Cu2MoSe4 [#121], atomically thin sheet, 4 layers
functional: HSE06
ionization energy: 5.9 eV

PS4Sc, Pb-for-Sc substitution (PbSc) in a sheet, 1 in 6
functional: HSEsol
ionization energy: 6.9 eV

delafossite AgO2Sc, (11-20) slab, 9.6 Å film
functional: PBEsol
ionization energy: 4.8 eV

CsSe2TeTl [#12], (010) slab, 10.7 Å film
functional: r2SCAN
ionization energy: 4.0 eV

CdGa2HfO6 [P-3m1], (10-10) surface, 5.9 Å film
functional: HSEsol
ionization energy: 6.8 eV

AgIn2SbTe2 [#36], (110) slab, 13.7 Å film
functional: TM
ionization energy: 4.5 eV

Sb2Te3 [#164], atomically thin sheet, 2 layers
functional: SCAN+rVV10
ionization energy: 4.9 eV

F6Li2Sn [#136], (001) slab, 4.6 Å film
functional: MS-PBEl
ionization energy: 8.8 eV

inverse perovskite GeOSr3 [#62], (001) slab, 14.1 Å film
functional: BEEF-vdW
ionization energy: 2.2 eV

AsHgP [#156], (11-20) slab, 5.2 Å film
functional: HSE06
remark: doubtful: this k-mesh is coarse for a metal
ionization energy: 4.9 eV

ZnPS3, neutral S vacancy (site 2 of 3) in a sheet, 30-atom cell
functional: PBEsol
remark: doubtful
ionization energy: 6.4 eV

CdS2Zn [#8], (010) slab, 3.9 Å film
functional: HSE06
ionization energy: 6.7 eV

GeP [R3m], sheet, 2 layers
functional: HSE12
ionization energy: 5.8 eV

CoMnO4 [#74], (110) slab, 4.0 Å film
functional: r2SCAN
remark: doubtful
ionization energy: 5.9 eV

AsO5Ta, (100)-oriented film, about 10 Å thick (on the ordered crystal's own axes), with Se for the outermost O
functional: MS0
ionization energy: 5.6 eV

AlGePSr2 [#11], (010) slab, 12.7 Å film
functional: PBEsol
ionization energy: 3.4 eV